First-principles data

Crystal & Symmetry & System & Functional & Remark & Result \\
\hline
AlCuF$_{6}$ & P$\bar{3}$, trigonal & - & DFT-PBEsol & doubtful & atomic volume 11 A^3/atom \\
PbSiP$_{2}$ & P3m1, trigonal & under biaxial strain of -4.5% in the (0001) plane, other dimensions fixed & rev-vdW-DF2 & - & mean NN distance 2.345 angstrom; distance from lead to the closest atom in its first coordination shell 2.640 angstrom; longest Pb bond length in the first coordination shell 2.640 angstrom \\
Mg$_{4}$SiGeO$_{8}$ & F$\bar{4}$3m, cubic & (001) biaxial strain, ε = +0.75% & HSE06+BSE & - & BSE refractive index at 589 nm 1.789 \\
In$_{3}$CuZr$_{4}$ & P4/mmm, tetragonal & - & DFT-r2SCAN & - & density 7.752 g/cc; mean NN distance 3.016 angstrom; unit cell dimension a 3.128 angstrom; lattice parameter c 16.92 angstrom; ⟨d⟩ from the Cu site to its 12 NNs 2.934 angstrom \\
SnInNiPd & P4mm, tetragonal & uniaxial strain ∥ [001]: -1.2% & SOGGA & - & density of states within about 0.2 eV of the Fermi energy 0.368 states/eV per atom; average band velocity magnitude at E$_{F}$ 6.632 10⁵ m/s; strain energy 1.431 meV per atom; σ$_{uniaxial}$ (tensile > 0) -2.048 GPa \\
TaNbPd & P4/nmm & - & SevenNet-l3i5 (machine-learned potential) & - & atomic volume 17 A^3/atom \\
AlPtZr & P$\bar{6}$2m, hexagonal & uniaxial strain ∥ [1$\bar{1}$00]: -3% & DFT-r2SCAN & - & unit cell dimension a 6.668 angstrom; lattice parameter c 4.061 angstrom; density 9.847 g/cc; mean NN distance 2.647 angstrom; distance from aluminum to the closest atom in its first coordination shell 2.560 angstrom; longest Al bond length in the first coordination shell 3.194 angstrom \\
C$_{8}$H$_{7}$BrO$_{2}$ & P$\bar{1}$, triclinic & (001) biaxial strain, ε = +2% & HSE06+D3(BJ) & doubtful & harmonic average of the effective mass of holes over crystal directions 3.688 m₀ \\